Simulation summary

- Sr3CrO5 [P4/ncc]: r2SCAN shear modulus 41 GPa, Young's modulus 100 GPa
- Cu3Ir3S8 [R-3m], (0001) surface: r2SCAN adsorption energy of whole H2O in r2SCAN -0.74 eV
- Al2Ge2O7 [C2/c]: derived from a search for surface states (r2SCAN) (remark: may differ on a face or cut of like energy) share of the crystal's semilocal gap that the face keeps 95 %
- Sn3CeO8 [P2/c], (21-1) face: r2SCAN surface energy 1.3 J/m²